Simulation summary

CuPdSe2Te2 [#3] (2 + 2 superlattice) was studied in r2SCAN meta-GGA, where its average distance between Te and its 3 nearest neighbours equals 2.712 angstrom and its average distance between Se and its 3 nearest neighbours equals 2.543 angstrom.